## AgCrHfSe4 in Imma
DFT-r2SCAN results
Ag 4d PDOS per atom integrated over occupied states: 9.8
barycentre of the filled part of the Ag 4d band referenced to the valence band edge Ev: -3.65 eV
Cr 3d PDOS per atom integrated over occupied states: 4.7
barycentre of the filled part of the Cr 3d band referenced to the valence band edge Ev: -2.35 eV
Hf 5d PDOS per atom integrated over occupied states: 2.5
Se 4p PDOS per atom integrated over occupied states: 4.7

## LaAgBi2 in P4/nmm
r2SCAN+rVV10 results
optical absorption per unit volume of a small spherical particle in water between 400 and 700 nm: 13 μm²/μm³
optical absorption per unit volume of a small spherical particle in water between 700 and 1350 nm: 6.8 μm²/μm³